Computed values

Q: What does harmonic transition-state theory on r2SCAN+rVV10//rev-vdW-DF2 give for the splitting of surface-bound (CH3)2NNH2 into surface-bound CH3N(CH2)NH2 and H on the ruthenium (0001) surface already carrying 1.9 ethylcyclopentadienyl ligands per square nanometer (surface cell area 1.59 nm²) (remark: the same calculation in rev-vdW-DF2 missed its lab check on clean surfaces' barriers; any barrier to entering the layer is left out; may be too fast, as any rise to the separated fragments isn't counted)?
A: The log₁₀ of the reaction probability per gas-surface collision at 300 °C, without blocking by the layer is -0.2.

Task: estimate the harmonic transition-state theory on rev-vdW-DF2 result for NH3* → NH2* + H* on Mo(110) precovered with 8.0 O/nm² (surface cell area 1.12 nm²) (remark: this method missed its lab check on clean surfaces' barriers; any barrier to entering the layer is left out).
Answer: log₁₀ of the reaction probability per gas-surface collision at 300 °C, without blocking by the layer -1.3